DFT results

Within HSE06, Zn substituting for Ga (site 4 of 5) in InGa5As3Sb3 (P1) (1 in 20) (remark: doubtful) is found to have an energy of substitution of 0.66 eV.

Phosphorus-site selenium (Se_P) in a sheet of LiAlP2S6 (1 of 8 replaced) was studied in HSE06 (remark: doubtful), where its CBM depth below vacuum equals 4.68 eV.

A (10-10)-oriented surface of MgIn2 (P-62m, No. 189) (14.5 Å thick film) was studied in r2SCAN, where its workfunction equals 3.80 eV.

Within r2SCAN, Sm2SbO2 (I4/mmm, No. 139) is found to have a magnetization M of 2.04 μ_B/atom.

Within PBEsol, a (11-20)-oriented surface of Ir2Cu3Al3 (P3m1, No. 156) (10.4 Å thick film) is found to have a workfunction of 4.77 eV.

Within rev-vdW-DF2, a neutral lithium vacancy (V_Li) in Li2HfBr6 (P-31m, No. 162) (27-atom supercell) is found to have a M_tot per cell of 0.920 Bohr magnetons and a maximum atom-resolved spin moment of 0.092 Bohr magnetons.

Within LDA, Sn substituting for Sb in SbTe5 (P2/m) (1 in 4) is found to have a N(E) within ~0.4 eV of EF of 0.451 states/eV per atom.

Barium-site lutetium (Lu_Ba) in Ba2LaNbO6 (C2/m, No. 12) (1 of 6 replaced) was studied in AM05, where its calculated largest gap near EF equals 3.247 eV and its calculated E_LUMO − E_HOMO equals 0.000 eV.

Within r²SCAN+SOC, a neutral hafnium antisite on the palladium site (Hf_Pd) (site 2 of 4) in Hf2Pd9Bi (P4/mmm, No. 123) (vs. pure elements, 24 atoms/cell) (remark: doubtful: it includes the strain energy of another functional's geometry) is found to have an E_form of 2.30 eV.

HfSiC2 (P63mc) was studied in HSE12, where its calculated largest gap near EF equals 1.920 eV and its calculated E_LUMO − E_HOMO equals 1.920 eV.

CoPtNiAl (R3m, No. 160) was studied in PBEsol+DMFT, where its maximum dynamically screened moment of a d shell in the paramagnetic state equals 0.547 Bohr magnetons, its maximum instantaneous local moment of a d shell equals 1.487 Bohr magnetons and its quasiparticle mass enhancement 1/Z equals 1.914.

A neutral gold vacancy (V_Au) (next to 2 Ag, 3 Au and 7 Zn) in Au5Ag2Zn5 (C2/m, No. 12) (36-atom supercell) was studied in optB88-vdW, where its N(E) within ~0.4 eV of EF equals 0.286 states/eV per atom.